ordered Sn₀.₂₅Si₀.₇₅ (P3m1), antimony dopant on a silicon site (site 3 of 9), substitution level 1/27 by TM (remark: doubtful: it includes the strain energy of another functional's geometry) => substitution energy 0.63 eV
ZrAu₂Al₂(100) slab (P4/nmm), film thickness 4.1 Å by r²SCAN => density of states within about 0.2 eV of the Fermi level 0.704 states/eV per atom
ZrTiGe (I4/mmm), tungsten dopant on a titanium site, substitution level 1/10 by r²SCAN => substitution energy 0.33 eV
Cs₂TeI₄ (I4/mmm) by GGA-PBEsol => electron effective mass 0.49 electron masses
Ru₂CoNi₂Al₃ (R3m) by SevenNet-0 (machine-learned potential) => shear modulus (Hill average) 44.15 GPa, Young's modulus (Hill average) 123.2 GPa, elastic constant C11 285.4 GPa, elastic constant C12 166.2 GPa, elastic constant C13 142.3 GPa, elastic constant C33 299.5 GPa
MgLaCd (Cmcm) by PET-OMat-S (machine-learned potential) => formation energy -0.22 eV per atom
CsHgBrI₂(010) slab (P2₁/m), film thickness 13.4 Å by GGA-PBEsol => surface energy 0.06 J/m²
Zr₈C₃N₂(110) slab (C2/m), film thickness 5.6 Å by HISS => work function 3.20 eV
AlIn₂As₃ (Cmc2₁) by TASK => calculated band gap 1.60 eV
TaW₆Al (P4/mmm), zinc dopant on an aluminum site, substitution level 1/4 by GGA-PBEsol => substitution energy 0.99 eV
Ti₄Ru₂NiPtBi₄ (I-4) by GGA-PBEsol => calculated band gap 0.51 eV
Pd4AuCu (P4/mmm) by EAM (force field) (remark: without LO-TO splitting) => highest zone-center phonon 219 cm⁻¹
TiMoCu (P4/nmm) by GGA-PBEsol => formation energy -0.17 eV per atom
cubic perovskite SrFeO₃ (Pm-3m), tin dopant on an iron site, substitution level 1/7 by HSE => density of states within about 0.4 eV of the Fermi level 0.011 states/eV per atom, net spin moment of the cell 24 μB, largest spin moment on one atom 3.450 μB
BaSnF₆ (Fm-3m) by HSE12 => calculated widest gap near the Fermi level 8.783 eV, calculated gap between filled and empty levels 8.783 eV
SnS, atomically thin sheet by r²SCAN => ionization energy 4.98 eV
Y₆CoCu₅ (C2/m), lithium dopant on a copper site (site 2 of 3), substitution level 1/10 by BEEF-vdW => substitution energy 0.66 eV
Li₂AgAsSe₄ (I-42m) by r²SCAN => electron effective mass 0.43 electron masses
Mo2STe3 (P-6m2), neutral S-on-Mo antisite (site 2 of 3), 36-atom cell, from the pure elements by vdW-DF2 (remark: doubtful: it includes the strain energy of another functional's geometry) => formation energy 3.48 eV
ZrAuGa (P3m1), neutral gold antisite on the zirconium site, 54-site supercell by HSE => density of states within about 0.4 eV of the Fermi level 0.236 states/eV per atom
Rh₃CoGa₄ (P4/mmm) by r²SCAN => magnetic moment 0.12 μB per atom
MgAg₂SiS₄ (I-42m) by GGA-PBEsol => elastic constant C33 83.93 GPa, elastic constant C44 23.44 GPa, Poisson's ratio (Hill average) 0.379, longitudinal speed of sound in a polycrystal 4.849 km/s, transverse speed of sound in a polycrystal 2.142 km/s, elastic Debye temperature 260.5 K
In3AlP3As (Cm), neutral As vacancy (site 2 of 2), 32-atom cell by HSE (remark: doubtful) => net spin moment of the cell 0.500 μB, largest spin moment on one atom 0.052 μB
LaCu₂SnSb, (110) thin film, ~9 Å thick ({100} of the parent tetragonal lattice), outermost Cu replaced by Zn by r²SCAN => work function 3.82 eV